DFT results

## In6Te3Se2S (Cm)
HSE results
theoretical band gap: 0.70 eV